Simulation summary

[MACE-MPA-0 (machine-learned potential)] AgYGaSn (space group No. 47): Voigt–Reuss–Hill shear modulus = 33.94 GPa, polycrystalline Young's modulus (Hill) = 86.69 GPa, Hill-averaged Poisson ratio = 0.277, longitudinal sound speed in the polycrystalline material = 3.899 km s⁻¹, polycrystalline transverse sound velocity = 2.165 km s⁻¹, θD from the mean sound velocity = 255.9 K
[MACE-MPA-0 (machine-learned potential)] CrRh₄ (space group No. 139): Voigt–Reuss–Hill shear modulus = 132.1 GPa, polycrystalline Young's modulus (Hill) = 336.9 GPa, single-crystal elastic constant C11 = 446.1 GPa, single-crystal elastic constant C12 = 112.8 GPa, single-crystal elastic constant C13 = 185.5 GPa, single-crystal elastic constant C33 = 387.8 GPa